- Na₂S, (111) slab, thickness ≈ 11 Å, K substituted for the outermost Na: BLYP ionisation energy 1.68 eV
- ordered InP₀.₅As₀.₅ [R3m, rhombohedral], (112̄0) facet, 10.6 Å slab: PBEsol ionisation energy 5.01 eV
- Ga2TeSe [P-3m1], sheet, 2 layers: PBEsol+D3 ionisation energy 5.33 eV
- zinc-blende HfC, (110) facet, 3.6 Å slab: PBE ionisation energy 3.75 eV